First-principles data

| Compound | Case | Theory | Remark | Result |
|---|---|---|---|---|
| surface reaction Si2H6(ads) + Cl(ads) → SiH3SiH2(ads) + HCl(ads) on Si-terminated TiSi(210) (lattice parameters b < c < a) | - | optB88-vdW//rev-vdW-DF2 | the same calculation in rev-vdW-DF2 missed its lab check; an adsorbate has partly split; only an estimate, as no saddle converged | E_TS − E_IS, with the reactants adsorbed separately as the initial state 1.32 eV |
| the reaction CHCHCCHO* + O* → CHCHCCO* + OH* on Ir(100) | - | RPBE//rev-vdW-DF2 | - | E_TS − E_IS, with the reactants adsorbed separately as the initial state 1.17 eV |
| Cl transfer from adsorbed CpZrCl3 to adsorbed AlI3, giving CpZrCl2* + AlClI3*, on Al-terminated D0₂₃ ZrAl3(110) | - | r2SCAN+rVV10//rev-vdW-DF2 | the same calculation in rev-vdW-DF2 missed its lab check; the saddle has no imaginary mode on a rigid slab; the saddle is mainly another motion than the bond's breaking; further bonds break past the saddle; the top lies below the separated reactants or products | E_TS − E_IS, with the reactants adsorbed separately as the initial state 0.40 eV |
| reaction Ru(cymene)(tmm)* + O* → Ru(cymene)* + CH2C(CH2)CH2O* on Ru(0001) precovered with 5.0 O per nm² | 1.59 nm² cell, cymene: p-cymene, tmm: trimethylenemethane | optB88-vdW//rev-vdW-DF2 | the same calculation in rev-vdW-DF2 missed its lab check on clean surfaces' barriers; a lower minimum lies just before the saddle; DFT didn't follow the whole path | E_TS − E_IS, with the reactants adsorbed separately as the initial state 0.03 eV |
| surface step AlH(CH3)2* + CuCl* → AlH(CH3)2Cl* + Cu* on the Al/Cu-terminated (101) surface of θ-CuAl2 | - | RPBE//rev-vdW-DF2 | further bonds break past the saddle | E_TS − E_IS, with the reactants adsorbed separately as the initial state 0.25 eV |
| reaction HfCp2(NH)* + H* → HfCp(NH)* + CpH* on Hf/N-terminated HfN(100) | - | RPBE//rev-vdW-DF2 | an adsorbate's ring lies on the surface, and has nearly left its metal; the saddle is only one stage's, and another may be higher; the barrier may be far too high, as the path may not begin at the reactant's lowest pose; DFT didn't follow the whole path | E_TS − E_IS, with the reactants adsorbed separately as the initial state 1.85 eV |
| elementary step Rh(acac)3* + O* → Rh(acac)2* + CH3C(O)2CHC(CH3)O* (acac = acetylacetonate) on Rh(211) | acac: acetylacetonate | RPBE//rev-vdW-DF2 | only an estimate, as no saddle converged | E_TS − E_IS, with the reactants adsorbed separately as the initial state 3.79 eV |
| reaction Al(CH3CH(CH2)CH3)2* + Ti(N(CH3)2)2Cl2* → Al(CH3CH(CH2)CH3)2Cl* + Ti(N(CH3)2)2Cl* on Al-terminated Al3Ti(110) | - | rev-vdW-DF2 | this method missed its lab check; close to its periodic image, so may depend on the cell's size; only an estimate, as no saddle converged | E_TS − E_IS, with the reactants adsorbed separately as the initial state 0.74 eV |
| reaction Ru(EtCp)* + H* → Ru* + EtCpH* on Al/Ru-terminated RuAl(110) | EtCpH: 1-ethylcyclopentadiene | RPBE//rev-vdW-DF2 | DFT didn't follow the whole path | E_TS − E_IS, with the reactants adsorbed separately as the initial state 2.61 eV |
| the reaction HfCp2Cl2* + SiI3* → HfCp2Cl* + SiClI3* on Si-terminated HfSi(210) (axes b < c < a) | - | optB88-vdW//rev-vdW-DF2 | the same calculation in rev-vdW-DF2 missed its lab check; an adsorbate has partly split; only an estimate, as no saddle converged | E_TS − E_IS, with the reactants adsorbed separately as the initial state 1.63 eV |
| surface reaction N2H4(ads) + I(ads) → NH2NH(ads) + HI(ads) on Mo(321) bearing 5.4 preadsorbed I per nm² | A = 1.11 nm² | RPBE//rev-vdW-DF2 | the layer rearranges into a higher form than its reference, and a lower one may exist | E_TS − E_IS, with the reactants adsorbed separately as the initial state 1.01 eV; reverse barrier height, E_b,rev, from products at infinite separation on the surface 0.41 eV |
| the reaction AlH2* + CuI* → AlH2I* + Cu* on Al/Cu-terminated η2-CuAl(001) (axes b < c < a) | - | optB88-vdW//rev-vdW-DF2 | the same calculation in rev-vdW-DF2 missed its lab check; the saddle is only one stage's, and another may be higher; DFT didn't follow the whole path | E_TS − E_IS, with the reactants adsorbed separately as the initial state 0.47 eV |